Computed values

tetragonal Nb$_4$N$_3$, isolated Re impurity; DFT (r2SCAN); heat of solution of Re 1.73 eV; heat of solution of Re at saturation 1.96 eV; change of volume by one atom of Re -2.7 Å³
beta-CuB4O7; r2SCAN+U+rVV10; calculated band gap 2.4 eV
Te$_2$O$_5$ [P2$_1$, no. 4]; DD-r2SCANH with spin-orbit coupling; excess of the least direct gap over the band gap by DD-r2SCANH 0.26 eV
samarium ruthenium germanide (SmRuGe) [P4/nmm, no. 129]; DFT (r2SCAN); bulk modulus 96 GPa